Computed values

Formula	Symmetry	Method	net spin moment [Bohr magnetons per atom]
rhombohedral In2CaS4	R-3m	HSE	0.0